Computed values

We ran SevenNet-0 (machine-learned potential) on Hf2Sn (P63/mmc) and found that its lowest zone-centre optic mode frequency (negative when imaginary) is 25.09 cm^-1.
We ran PET-OMat-S (machine-learned potential) on Hg4STe3 (P3m1, no. 156) and found that its mean atomic volume is 34.4 Å³ per atom.
When TiPdZn6 (C2/m, no. 12) is calculated with LDA (remark: doubtful: it includes the strain energy of another functional's geometry), the ΔHf is -0.17 eV per atom.
When Sc3Ag2In (P4/mmm, no. 123) (fixed Sc3Zn2In cell) is calculated with PBEsol, the average nearest-neighbor distance is 2.899 Å and the mean bond length between the Ag site and its 14 nearest neighbours is 3.090 Å.
We ran TPSS on Nb8Ta3AlMo4 (Pm-3m, no. 221) and found that its DOS within ~0.4 eV of EF is 0.921 states/eV per atom.
When TaNbSi3C5 (P3m1, no. 156) ([1-100] axis strained uniaxially by +2%) is calculated with PBEsol+SOC, the DOS within ~0.2 eV of EF is 0.327 states/eV per atom.
When Al6Se5S (P3m1, no. 156) (P = 2 GPa) is calculated with PBEsol+D3(BJ), the harmonic average of the effective mass of holes over crystal directions is 0.406 m_0.
When BaCaSn2O6 (P4/mmm, no. 123) is calculated with rigid-ion Morse (force field), the mean atomic volume is 13.5 Å³ per atom.
We ran PET-MAD-S 1.6 (machine-learned potential) on BaScGeF (P4/nmm) and found that its mean atomic volume is 25.6 Å³ per atom.
When Cd4N3 (I4/mmm, no. 139) is calculated with PBEsol, the ΔHf is 0.67 eV per atom.
When Rh6Pt (C2/m, no. 12) ([010] axis strained uniaxially by -0.8%) is calculated with r²SCAN, the mean atomic volume is 13.9 Å³ per atom.
When PdFe2CoNi (P4mm) is calculated with HISS, the net magnetic moment μ is 1.86 μ_B/atom.